gaseous ScCp2Br⁺, doublet, cation of: bromobis(cyclopentadienyl)scandium; ωB97X-D3(BJ); highest Hirshfeld spin population on one cyclopentadienyl ligand: 0.66; integrated spin density on the Br atom (Hirshfeld partitioning): 0.23